FeB-type HfSi, partner: Al(001)
functional: r2SCAN
W_adh with Al(001) (DFT, r²SCAN): 1.86 J/m2
ratio of work of adhesion to work of cohesion for the interface with Al(001) (DFT-r2SCAN): 0.87
specific interfacial energy in contact with aluminum (001) using the r2SCAN functional: 0.79 J/m2